Computed values

r²SCAN gives NaAlSe2 [R-3m] a mean electron effective mass of 0.37 electron masses.